At the r2SCAN meta-GGA level, NaCu2VO4 [I-42m] shows a density of 4.56 g/cm³, an energy above competing phases of 66 meV/atom and a cohesive energy of 4.80 eV/atom.

According to GGA-PBEsol, Mg3Pd4Sb4 [P-43m, cubic] has a density of 6.86 g/cm³ and a states at Fermi level of 0.51 per eV per atom.

At the r2SCAN meta-GGA level, LiCoP [P4/nmm, tetragonal] shows a density of 4.10 g/cm³, an energy above competing phases of 19 meV/atom, a cohesive energy of 3.88 eV/atom and a states at Fermi level of 0.39 per eV per atom.

According to r2SCAN+rVV10, CaBiI [P4/nmm, tetragonal] has a density of 6.44 g/cm³, an energy above competing phases of 24 meV/atom, a cohesive energy of 3.28 eV/atom and a states at Fermi level of 0.16 per eV per atom.

At the r2SCAN meta-GGA level, monoclinic HfF4 shows a density of 7.02 g/cm³, an energy above competing phases of 6 meV/atom and a cohesive energy of 6.05 eV/atom. In the lab, it shows a density of 7.1 g/cm³ (monoclinic, 298 K) and a cohesive energy of 5.97 eV per atom (heats of formation).

According to r2SCAN meta-GGA, Th3Ru [Cmcm, orthorhombic] has a density of 11.93 g/cm³, an energy above competing phases of 24 meV/atom, a cohesive energy of 6.36 eV/atom and a states at Fermi level of 1.09 per eV per atom.

At the r2SCAN+D4 level, CuNbBr3Cl3 [R3, rhombohedral] shows a density of 3.77 g/cm³ and an energy above competing phases of 22 meV/atom.

At the r2SCAN meta-GGA level, KCO3 [P-1, triclinic] shows a density of 2.11 g/cm³ and a cohesive energy of 4.93 eV/atom.

According to r2SCAN meta-GGA, Li2MgH4 [Pbam, orthorhombic] has a density of 1.06 g/cm³ and an energy above competing phases of 20 meV/atom.

According to r2SCAN+rVV10, Li2Mg4Hf9N14 [P-3m1, trigonal] has a density of 9.96 g/cm³, an energy above competing phases of 34 meV/atom, a cohesive energy of 6.49 eV/atom and a states at Fermi level of 0.10 per eV per atom.

At the r2SCAN meta-GGA level, MgAuIn [P-62m, hexagonal] shows a density of 9.12 g/cm³, an energy above competing phases of 69 meV/atom, a cohesive energy of 2.91 eV/atom and a states at Fermi level of 0.37 per eV per atom.

At the r2SCAN meta-GGA level, B3AsSe6 [R-3] shows a density of 3.19 g/cm³, an energy above competing phases of 65 meV/atom and a cohesive energy of 3.79 eV/atom.

At the r2SCAN+rVV10 level, Y2NPo [R-3m, rhombohedral] shows a density of 7.68 g/cm³, an energy above competing phases of 201 meV/atom, a cohesive energy of 5.41 eV/atom and a states at Fermi level of 0.44 per eV per atom.

At the GGA-PBE level, ZrNi3B [Pm-3m, cubic] shows a density of 7.56 g/cm³, an energy above competing phases of 213 meV/atom, a cohesive energy of 5.68 eV/atom and a states at Fermi level of 0.93 per eV per atom.

According to r2SCAN meta-GGA, HgAlO2 [P63/mmc] has a density of 8.91 g/cm³, a cohesive energy of 4.45 eV/atom and a states at Fermi level of 0.377 per eV per atom.

At the GGA-PBE level, Zr2NbCuZn2 [P4/mmm, tetragonal] shows a density of 7.53 g/cm³, an energy above competing phases of 96 meV/atom, a cohesive energy of 4.31 eV/atom and a states at Fermi level of 0.82 per eV per atom.

According to r2SCAN meta-GGA, B2 IrAl [Pm-3m, cubic] has a density of 13.58 g/cm³, an energy above competing phases of -132 meV/atom, a cohesive energy of 6.40 eV/atom and a states at Fermi level of 0.18 per eV per atom. As measured, IrAl (Pm-3m) has a density of 13.709 g/cm³ (X-ray).

At the r2SCAN+rVV10 level, bismite (Bi2O3) shows a density of 9.52 g/cm³, an energy above competing phases of -52 meV/atom and a cohesive energy of 4.07 eV/atom. When it is measured, the density is 9.2 g/cm³ (α, directly measured density) and the cohesive energy is 3.573 eV per atom (monoclinic, 0 K).

According to r2SCAN meta-GGA, Th2Be2AlSi [Imm2] has a density of 7.41 g/cm³, an energy above competing phases of 50 meV/atom, a cohesive energy of 5.07 eV/atom and a states at Fermi level of 0.55 per eV per atom.

At the r2SCAN+rVV10 level, tetragonal YNbO4 [I41/a] shows a density of 5.56 g/cm³, an energy above competing phases of -114 meV/atom and a cohesive energy of 7.27 eV/atom. Experimentally, it has a density of 5.7 g/cm³ (fergusonite, tetragonal, natural mineral).

According to r2SCAN meta-GGA, Na2NiRhGe2 [P-4m2] has a density of 5.23 g/cm³, a cohesive energy of 3.69 eV/atom and a states at Fermi level of 0.397 per eV per atom.

According to r2SCAN meta-GGA, Cr2Fe3B4 [Immm, orthorhombic] has a density of 6.53 g/cm³, an energy above competing phases of 79 meV/atom, a cohesive energy of 5.33 eV/atom and a states at Fermi level of 0.33 per eV per atom.

At the r2SCAN meta-GGA level, Ag2TaNbO6 [R3, rhombohedral] shows a density of 7.98 g/cm³, an energy above competing phases of 10 meV/atom and a cohesive energy of 5.87 eV/atom.

According to GGA-PBEsol, MgZrHg6 [Fm-3m, cubic] has a density of 13.00 g/cm³ and a states at Fermi level of 0.57 per eV per atom.

At the r2SCAN meta-GGA level, NaAuGa [Imm2, orthorhombic] shows a density of 7.81 g/cm³, a cohesive energy of 2.79 eV/atom and a states at Fermi level of 0.34 per eV per atom.

According to r2SCAN+D4, La2O(IO3)(IO4) [Pca21, orthorhombic] has a density of 5.90 g/cm³ and an energy above competing phases of 39 meV/atom.

According to r2SCAN+rVV10, Rb2GeTeSe2 [C2/m, monoclinic] has a density of 4.11 g/cm³, an energy above competing phases of 4 meV/atom and a cohesive energy of 3.21 eV/atom.

At the r2SCAN meta-GGA level, RaW3P3 [P63/m, hexagonal] shows a density of 9.17 g/cm³, an energy above competing phases of 98 meV/atom, a cohesive energy of 5.52 eV/atom and a states at Fermi level of 0.70 per eV per atom.

At the r2SCAN meta-GGA level, RbScP2O7 [R3m] shows a density of 3.05 g/cm³, an energy above competing phases of 39 meV/atom and a cohesive energy of 5.70 eV/atom.

At the r2SCAN+D4 level, ZrSeCl3 [P2/c, monoclinic] shows a density of 3.30 g/cm³ and an energy above competing phases of 58 meV/atom.

According to r2SCAN+rVV10, BaGaSnH [P3m1, trigonal] has a density of 5.70 g/cm³, an energy above competing phases of -15 meV/atom and a cohesive energy of 3.40 eV/atom.

At the r2SCAN meta-GGA level, LaAgAl4Ge2 [R-3m, rhombohedral] shows a density of 4.96 g/cm³, an energy above competing phases of -4 meV/atom, a cohesive energy of 3.97 eV/atom and a states at Fermi level of 0.20 per eV per atom.